Simulation summary

BaLaNiO4 [Cmcm]; PET-OMAD-S (machine-learned potential); average volume per atom 13.6 Å³ per atom
LaSc3Al8 [Cm], neutral point defect Va_Sc (next to 12 Al and 4 Sc), 36-atom cell; r2SCAN meta-GGA; average outward displacement of the defect's nearest neighbors 0.001 angstrom; maximum host-atom displacement 0.310 angstrom
GaAl4AsSb4 [Imm2], (100) surface, 6.4 Å film; PET-OMat-S (machine-learned potential); surface formation energy 0.55 J/m2
CaAu2In [Fm-3m], neutral point defect Ca_Au, 32-atom cell; AM05; density of states N(E) averaged over approximately EF ± 0.4 eV 0.406 states/eV per atom
MgSb2F8, neutral point defect Va_F (site 1 of 3) in a sheet, 33-atom cell; DFT (PBEsol); CBM depth below vacuum 3.00 eV
ordered SrCaSi0.25Ge0.75 [I4mm]; optPBE-vdW; average volume per atom 31.6 Å³ per atom
Zr2Pt2AlBi [I-42d]; HSE06 hybrid DFT; computed bandgap 1.29 eV
Hf2N2O [P2_1/m], (010) face, 5.1 Å film; DFT (PBEsol); surface formation energy 2.15 J/m2